Computed values

Hf$_4$InB$_2$P (P-6m2, hexagonal) was studied in DFT (LDA), where its density of states within about 0.2 eV of the Fermi level equals 0.493 states/eV per atom.
LiPd5As (P4/mmm) was studied in optB86b-vdW (remark: doubtful), where its density of states within about 0.2 eV of the Fermi level equals 0.465 states/eV per atom.
CoNi$_2$Ga (P4/mmm, tetragonal) (uniaxial [001] strain of -2%) was studied in PBEsol+SOC, where its density of states within about 0.2 eV of the Fermi level equals 1.243 states/eV per atom, its largest spin moment on one atom equals 1.351 μB and its largest orbital moment on one atom, in size equals 0.108 μB.
Within WC, Ti$_3$MoRu$_2$ (Cmmm, orthorhombic) is found to have a density of states within about 0.2 eV of the Fermi level of 0.771 states/eV per atom.
LaPt$_2$Zn$_3$ (P6/mmm, hexagonal) was studied in MS-PBEl, where its density of states within about 0.2 eV of the Fermi level equals 0.423 states/eV per atom.
cobalt distannide (I4/mcm, tetragonal) was studied in r2SCAN+SOC, where its density of states within about 0.2 eV of the Fermi level equals 0.449 states/eV per atom.
CaZrPt2 (P4/mmm) was studied in optB88-vdW (remark: doubtful), where its density of states within about 0.2 eV of the Fermi level equals 0.587 states/eV per atom and its mean Fermi velocity equals 4.980 10⁵ m/s.
Within DFT-HSE06, Sc2ZnAl3 (Pmm2) is found to have a density of states within about 0.2 eV of the Fermi level of 0.339 states/eV per atom.